Crystal, Symmetry, Case, Functional, Work function [eV]
Ta4Mo intermetallic, "R-3m, No. 166", "(10-11) facet, 11.5 Å thin film", DFT (r2SCAN), 3.6